Calculated properties

Task: estimate the DFT-r2SCAN result for KSrZnF6 (Imma).
Answer: mean K Bader volume 21.0 Å3, mean Sr Bader volume 16.6 Å3, mean Zn Bader volume 7.4 Å3 and mean F Bader volume 15.9 Å3

Task: estimate the DFT-r2SCAN result for Ca2Mn2P2N (C2/m).
Answer: mean Ca Bader volume 13.2 Å3, mean Mn Bader volume 11.8 Å3, mean P Bader volume 27.0 Å3 and mean N Bader volume 15.2 Å3

Task: estimate the DFT-r2SCAN result for Fe5CoGe6 (P2/m).
Answer: mean Fe Bader volume 11.2 Å3, mean Co Bader volume 11.5 Å3 and mean Ge Bader volume 17.7 Å3

Task: estimate the DFT-r2SCAN result for Ti10AuSb5 (I422).
Answer: mean Ti Bader volume 12.7 Å3, mean Au Bader volume 25.7 Å3 and mean Sb Bader volume 28.0 Å3

Q: What does r²SCAN+rVV10 give for Bi6SnTe10 (R-3m)?
A: The mean Bi Bader volume is 27.4 Å3, the mean Sn Bader volume is 25.2 Å3 and the mean Te Bader volume is 39.9 Å3.

Q: What does DFT-r2SCAN give for Zr5Pd4Zn (P4/mmm)?
A: The mean Zr Bader volume is 15.1 Å3, the mean Pd Bader volume is 22.5 Å3 and the mean Zn Bader volume is 19.4 Å3.

Q: What does DFT-r2SCAN give for Rh3Al16 (Ccce)?
A: The mean Rh Bader volume is 36.6 Å3 and the mean Al Bader volume is 12.7 Å3.

Q: What does r²SCAN+rVV10 give for C5H9N2O8Tm (C2221)?
A: The mean N Bader volume is 17.2 Å3, the mean H Bader volume is 4.5 Å3, the mean Tm Bader volume is 11.8 Å3, the mean C Bader volume is 6.4 Å3 and the mean O Bader volume is 15.0 Å3.

Task: estimate the r²SCAN+rVV10 result for CsMnPuS3 (Cmcm).
Answer: mean Cs Bader volume 37.5 Å3, mean Mn Bader volume 13.3 Å3, mean Pu Bader volume 20.1 Å3 and mean S Bader volume 32.4 Å3

Q: What does DFT-r2SCAN give for ScGa(BO3)2 (R-3)?
A: The mean Sc Bader volume is 8.4 Å3, the mean Ga Bader volume is 6.9 Å3, the mean B Bader volume is 1.4 Å3 and the mean O Bader volume is 12.4 Å3.

Q: What does DFT-r2SCAN give for Y3CoNi3 (C2/m)?
A: The mean Y Bader volume is 16.5 Å3, the mean Co Bader volume is 18.3 Å3 and the mean Ni Bader volume is 21.7 Å3.

Task: estimate the DFT-r2SCAN result for Sc5Mg2Co2 (Cmce).
Answer: mean Sc Bader volume 15.0 Å3, mean Mg Bader volume 31.2 Å3 and mean Co Bader volume 25.5 Å3